DFT results

| formula | space group | case | functional | surface energy [J/m²] |
|---|---|---|---|---|
| Ta$_2$ZrScN$_4$(10$\bar{1}$0) surface | P$\bar{3}$m1 | - | r2SCAN | 2.11 |
| Ca12Al8Sb15As | Pm | (010) surface | r2SCAN | 0.64 |